Calculated properties

| Formula | Space group | System | Functional | Result |
|---|---|---|---|---|
| SrCuGe₃ | I4mm, No. 107 | at the lattice parameters of SrPtGe₃ | SOGGA | computed band gap E_g 0.00 eV |
| NaGeP | P3m1 | - | MS2 | formation energy -0.32 eV atom⁻¹ |
| Ba₂WAlO₆ | Fm-3m, No. 225 | - | LAK | formation energy -2.93 eV atom⁻¹ |
| Al₂SnSe | I-42d, No. 122 | - | DFT-PBEsol | average volume per atom 26.7 Å3/atom |